Calculated properties

W5Sc [C2/m, #12] by MACE-MPA-0 (machine-learned potential) -> K_0 272 GPa
Cu2SrSbF8 [P-1, #2] by SevenNet-l3i5 (machine-learned potential) -> lowest q = 0 optical phonon frequency ν_opt (minus sign if imaginary) -118.1 cm^-1
AlCo5 [P-62m, #189], (0001) plane strained biaxially by +2% by r2SCAN -> N(E) within ~0.2 eV of E_F 0.667 states/eV per atom, spin polarisation in the vicinity of the Fermi level -56.66 %, highest spin magnetic moment among all atomic sites 1.814 μB
Ni3TiGe2 [P63/mmc, #194] by TM -> N(E) within ~0.4 eV of E_F 0.710 states/eV per atom